Computed values

isolated O adatom on Al(100) by r²SCAN+rVV10 → shortest distance to an Al atom at the transition state of the lowest-barrier hop 1.73 Å, hTS of the easiest hop (zero at the clean surface's outermost atom) 1.01 Å, abs(ms) of the adatom from Hirshfeld partitioning, saddle point of the lowest-barrier hop 0.00 Bohr magnetons